* La2STe2 (space group No. 36), (110) facet, 8.7 Å slab: N12-SX calculated electronic band gap 1.82 eV
* Sn3Ge2 (space group No. 44): HSE06 hybrid DFT calculated electronic band gap 0.00 eV
* CdTe (space group Pbca), (010) surface, 18.4 Å film: HISS+SOC calculated electronic band gap 2.05 eV; vs observed: bulk CdTe (cubic, F-43m): band gap = 1.45 eV
* Ni2NbTe2Se (space group No. 11), sheet, 2-layer slab: rVV10 calculated electronic band gap 0.00 eV
* RhCu2Se4 (space group No. 10), (001) facet, 5.7 Å slab: r2SCAN meta-GGA calculated electronic band gap 0.00 eV
* Mg2PdGa3 (space group P63/mmc), (10-10) surface, 13.6 Å film: HSE06 hybrid DFT calculated electronic band gap 0.00 eV
* Al4FeLa (space group No. 51), (001) facet, 6.9 Å slab: DFT (PBEsol) calculated electronic band gap 0.00 eV
* SrSiBi2O8 (space group No. 147): HSE06 hybrid DFT calculated electronic band gap 1.92 eV
* PtNi3Nb4 (space group No. 42): SG4 calculated electronic band gap 0.00 eV
* Ga5PAs3Sb (space group No. 8): HISS+SOC calculated electronic band gap 1.40 eV
* AgLaSeSO8 (space group No. 156): SCAN+rVV10 calculated electronic band gap 2.90 eV
* W2ZrTe6 (space group No. 162): r2SCAN+rVV10 calculated electronic band gap 0.00 eV